Within r2SCAN+rVV10, the band of the symmetric Hf-Cl stretch of Cl bonded to Hf (one mode per cell) at the reacting site after the step O-H* + HfCl4 → O-HfCl3* + HCl on β-Si3N4(0001) with 6.0 OH and 6.0 NH per nm² (1.5 nm² cell) (remark: not checked against measurements; the product may have lower forms; less sure, as it couples to atoms that were held) is found to have a per-cell infrared absorption intensity for light polarized normal to the surface of 7.8 km/mol. Within LAK ΔSCF on r2SCAN geometries, an In atom (with a share of the trapped electrons; neighbours O at 2.13, 2.13 and 2.18 Å; nearest metal Ga at 2.60 Å; 2.73 Å from the defect) at interstitial H (charge -1; as a hydroxyl; nearest metals In at 2.7 Å, In at 2.7 Å, In at 2.7 Å, In at 2.8 Å and Ga at 3.1 Å) in a-In–Ga–Zn–O with cation ratio In:Ga:Zn = 3:1:1 (remark: not checked against measurements; a learned potential made the glass; metals trap two of the electrons, and in HSE06 such forms are almost never as stable as charge +1; includes a lasting rearrangement of the glass; without the cell's charged background, about 0.2 eV higher per unit of positive charge) is found to have an In 3d core-level binding energy shift relative to the In average in the defect-free film of 0.13 eV. the H-decorated Σ5 (210)[001] symmetric tilt grain boundary in bcc W (interstitial segregant, 1.11 atoms/nm² of boundary) was studied in PBEsol with spin–orbit coupling + Landauer transport (remark: the same calculation in r2SCAN missed its lab check on pure metals' clean boundaries; may not be converged), where its solute contribution to the specific grain boundary resistance equals 0.010 fΩ m², its area-normalized resistance equals 1.60 fΩ m², its mean electron reflection probability equals 55.9 % and its area-normalized Landauer conductance equals 0.3491 ×10¹⁵ S/m². Within r2SCAN+rVV10, the reaction Nb-O + H2 → Nb-H + H-O of one molecule with one Nb-O bond in Nb2O5 with an amorphous structure (TS structure for a 2 Å scissile bond chosen as representative, where the attacked niobium has 6 O ligands and the leaving oxygen binds 2 Nb at 163° to the bond) (remark: a learned potential made the glass; reducing the cations instead may be far more favourable; the attacked bond doesn't fully break; a higher saddle may lie on the way) is found to have a Nb(attacked)–O(leaving) distance of 2.29 Å, a separation between the Nb under attack and the incoming molecule's attacking H of 1.88 Å, a distance between the attacking H of the molecule and the transferred H of 1.18 Å and a leaving O–transferred H separation of 1.08 Å.